* freestanding ZrO2 membrane with (110) faces and 6 cation layers, derived from the tetragonal P42/nmc polymorph, Miller indices referred to a 3.6 × 3.6 × 5.2 Å cell, under -1.5% biaxial strain, clean surfaces: PBEsol on r²SCAN+rVV10 geometries (remark: not checked against measurements; it may have no barrier to the lower form; only metastable) surface energy γ (mean of both faces, relative to the equally strained crystal) 1.73 J/m^2, energy with respect to strain-free monoclinic bulk (P21/c) 552.1 meV per cation, magnitude of the vacuum potential step across the slab 0.01 eV
* [Fe(C3H5NO2S)(H2O)3]⁺ dissolved in water, octahedral, sextet, ligand bound by 1 amine N, 1 carboxyl O and 1 thiol S; ligand, in any protonation state: L-cysteinate: ωB97M-V/SMD//B3LYP-D4 with 12 explicit outer waters (remark: a ligand is largely a radical, so the oxidation state is only formal) net IAO charge on the outer-sphere waters 0.28 e